Calculated properties

Crystal	Symmetry	Case	Theory	Remark	Result
rutile GeO2	P42/mnm	Zn_{Ge} center, charge 0, spin 1, about Cs symmetry, nucleus: O with 2 Ge at 1.87 to 1.91 Å and 1 Zn at 1.97 Å, 3.07 Å from the atom with the most spin	HSE06	-	smallest-magnitude principal value of the ¹⁷O hyperfine tensor 5.52 MHz; intermediate-magnitude principal value of the ¹⁷O hyperfine tensor 6.07 MHz; largest-magnitude principal value of the ¹⁷O hyperfine tensor -79.0 MHz; core spin-polarisation contribution to A_iso(¹⁷O) 23.9 MHz
surface reaction CH2CH* → C2H2* + H* over ZrSi2(021), Si-terminated, axes c < a < b	-	-	RPBE//rev-vdW-DF2	not checked against measurements	reaction energy for separately adsorbed reactants and products 0.15 eV
reaction Me-amd* → CH3NC(CH3)NCH2* + H* on Ni/Si-terminated NiSi(010) (axes b < a < c)	-	Me-amd: N,N'-dimethylacetamidinate	r²SCAN+rVV10//rev-vdW-DF2	not checked against measurements	reaction energy for separately adsorbed reactants and products -0.51 eV
polar orthorhombic HfO2	Pca21	nearest-neighbor La_{Hf}–La_{Hf} pair, charge -1, spin 1/2, about C1 symmetry, nucleus: La with 8 O at 2.21 to 3.02 Å, part of the defect, 4.72 Å from the atom with the most spin	HSE06	this charge is never the stable one; the defect's images may have set the spin's place; the electron may be partly the host's own; the isotropic part lacks core polarization	A_iso(¹³⁹La) 28.1 MHz; axial component T of the ¹³⁹La A-tensor (A∥ = a_iso + 2T) 16.0 MHz
one-layer AgGaP2Se6 sheet adopting the CuInP2S6 structure	-	structural relaxation initialized in a polar state	r2SCAN	not checked against measurements; it has no polar well	computed energy gap 1.27 eV
a-InGaZnO4 (6.9 OH/nm²)	-	band of the symmetric Zr-O stretch of OH bonded to In and Zr (one mode per cell) at the reacting site after the step O-ZrCl3* + H2O → O-ZrCl2(OH)* + HCl (earlier: ZrCl4 binds at O-H and loses Cl as HCl), computational cell 1.2 nm² in area	rev-vdW-DF2	one small patch, and a learned potential made the glass; other bonds also changed, which the equation doesn't show; the product may have lower forms	d_avg of the bonds involved in the stretching mode 2.087 angstrom
Ni2Si	Pnma	free-standing 0.81 nm diameter [100] nanowire, 24 atoms per repeat, as Ni16Si8, 300 K, current along the wire, by projection on atomic spheres	r2SCAN	partly reconstructed from the ideal cut; very sensitive to the Fermi level	proportion of the total ballistic conductance G_bal on atoms with reduced coordination 80.0 %
Co	P63/mmc	substrate-free layer, 0.79 nm thick, parallel to the (0001) plane, slab of 4 atomic layers, ordered H adlayer (9.6 atoms/nm²) on the top surface, 300 K, transport along [1-100]	RPBE on rescaled PBEsol geometries	not checked against measurements	width-normalized ballistic conductance 11.5 G₀/nm; ballistic conductance per unit cross-sectional area 1.10 ×10¹⁵ S/m²; specific ballistic conductance (G/A) divided by its bulk value 1.06; σ/σ_bulk (same constant τ) 0.977; relative contribution of the majority spin channel to the total ballistic conductance 46 %
rutile TiO2	P42/mnm	Mn on Ti's site, charge -1, spin 2, about D2h symmetry, nucleus: Ti with 6 O at 1.89 to 2.00 Å, 2.9 Å from the atom with the most spin, mean of 2 alike	DD-PBE0 on HSE06 geometries	hardly checked against measurements for such a metal	isotropic hyperfine parameter a for ⁴⁷Ti -1.03 MHz; dipolar hyperfine constant T for ⁴⁷Ti (A∥ = a_iso + 2T) -0.18 MHz
N on O's site near the interface of amorphous Al2O3 on amorphous In3GaZn2O8	-	2.4 Å into the amorphous In3GaZn2O8 from interface 1, at a site bonded to 2 Ga + 1 Zn	r2SCAN	one site in one model; a metastable level in HSE06; the glass itself may hold the carrier; includes a wider rearrangement of the stack; not converged with the cell's size; the same calculation in HSE06 missed its lab check	E(+4/+3) − E_V, with E_V of amorphous In3GaZn2O8 0.86 eV; E(+3/+2) − E_V, with E_V of amorphous In3GaZn2O8 1.07 eV; E(+1/0) − E_V, with E_V of amorphous In3GaZn2O8 0.38 eV
InP(110) surface without adsorbates	-	neutral Be atom on In's site, slab model with a 1.47 nm² lateral cell	HSE06-D3(BJ)//r²SCAN+rVV10	r2SCAN+rVV10 missed its lab check; its electronic state is in doubt; may include the trapping of the dopant's carrier	surface segregation energy referenced to layer 6, negative if favored -0.40 eV; segregation energy from the 6th to the 2nd atomic layer, negative if favorable -0.41 eV; E_seg (layer 6 → layer 3), negative if favorable -0.07 eV; energy change on moving the atom from the sixth to the fourth layer -0.04 eV
one V atom on free-standing monolayer 1T-PtSe2 with one Pt vacancy	-	-	rev-vdW-DF2 on r²SCAN+rVV10 geometries	the same calculation in r2SCAN+rVV10 missed its lab check; the top is a crossing of two electronic states	transition-state energy for penetration relative to the free atom -3.03 eV; energy of the penetration transition state referenced to the adatom on the pristine sheet 0.05 eV